DFT results

r²SCAN+D3(BJ) predicts that CaSb2O4 (C2/m) has an a-axis lattice constant of 19.00 Å, a length of lattice vector b of 4.082 Å, a c of 5.962 Å, a mass per unit volume of 5.030 g/cm^3, a mean distance to the closest neighbouring atom of 2.010 Å and a conventional unit-cell parameter β of 96.91 degrees. SevenNet-l3i5 (machine-learned potential) predicts that Cd2Hg2ZnTe5 (I-4m2) (remark: without LO-TO splitting) has a highest Γ-point phonon frequency of 164 cm^-1. r²SCAN+SOC predicts that a neutral P-on-Cl antisite in La5Cu4P4O4Cl2 (I4/mmm) (38-atom cell) (remark: doubtful: a missing or small moment may come from starting with too little spin, or none) has a N(E) within ~0.4 eV of E_F of 0.376 states/eV per atom. optB88-vdW predicts that YRuO4 (P21/c) has a calculated E_gap of 0.00 eV.